Computed values

Cu₂MoBr₆ [C2/m] | r2SCAN+U+rVV10 | DOS(EF): 0.62 per eV per atom